Simulation summary

Q: What does vdW-DF-cx give for LiPt₂Se₃ (space group P3̄m1, trigonal)?
A: The density ρ is 8.69 g/cm³.

Task: estimate the r²SCAN result for RbRh₂O₄ (space group P2/m, monoclinic).
Answer: density ρ 5.50 g/cm³, energy above the convex hull of competing phases 51 meV atom⁻¹, cohesive energy of the solid 4.42 eV per atom and electronic DOS g(E_F) 0.40 per eV per atom

Task: estimate the r²SCAN result for SrIBr (space group Pnma).
Answer: density ρ 4.81 g/cm³, energy above the convex hull of competing phases -8 meV atom⁻¹ and cohesive energy of the solid 3.66 eV per atom

Task: estimate the r²SCAN result for Y₆Fe₁₃Sb (space group I4/mcm, tetragonal).
Answer: density ρ 6.28 g/cm³, energy above the convex hull of competing phases -28 meV atom⁻¹, cohesive energy of the solid 4.58 eV per atom and electronic DOS g(E_F) 0.53 per eV per atom

Task: estimate the r²SCAN result for Cs₄Al₆O₁₁ (space group R3̄m, rhombohedral).
Answer: density ρ 3.91 g/cm³, energy above the convex hull of competing phases 190 meV atom⁻¹ and cohesive energy of the solid 5.36 eV per atom

Q: What does r²SCAN give for RbMnO₄ (rubidium permanganate) (space group I4₁/a, tetragonal)?
A: The density ρ is 3.28 g/cm³, the energy above the convex hull of competing phases is 19 meV atom⁻¹ and the cohesive energy of the solid is 4.12 eV per atom.
Experiment gives RbMnO4 (Pnma) a density of 3.325 g/cm³ (298 K).

Task: estimate the r²SCAN result for A-site-ordered BaLaMn₂O₆.
Answer: density ρ 6.74 g/cm³, energy above the convex hull of competing phases 3 meV atom⁻¹, cohesive energy of the solid 5.76 eV per atom and electronic DOS g(E_F) 0.10 per eV per atom

Q: What does r²SCAN give for Ni₃Sb₂Te₂ (space group Cm, monoclinic)?
A: The density ρ is 8.08 g/cm³, the energy above the convex hull of competing phases is 60 meV atom⁻¹, the cohesive energy of the solid is 3.58 eV per atom and the electronic DOS g(E_F) is 0.47 per eV per atom.

Q: What does r²SCAN give for cristobalite-type boron phosphate (space group I4̄, tetragonal)?
A: The density ρ is 2.79 g/cm³ and the cohesive energy of the solid is 5.97 eV per atom.
As measured, it has a density of 2.807 g/cm³ (tetragonal, X-ray density, hydrothermally grown).

Task: estimate the r²SCAN+rVV10 result for Pt4Se3Br2 (space group C2/c).
Answer: density ρ 9.47 g/cm³, energy above the convex hull of competing phases 48 meV atom⁻¹ and cohesive energy of the solid 4.26 eV per atom

Q: What does GGA-PBE give for cubic perovskite cesium strontium chloride?
A: The density ρ is 2.90 g/cm³, the energy above the convex hull of competing phases is 14 meV atom⁻¹ and the cohesive energy of the solid is 3.67 eV per atom.

Q: What does r²SCAN give for L12 VRh₃?
A: The density ρ is 11.11 g/cm³, the energy above the convex hull of competing phases is 9 meV atom⁻¹, the cohesive energy of the solid is 5.66 eV per atom and the electronic DOS g(E_F) is 0.52 per eV per atom.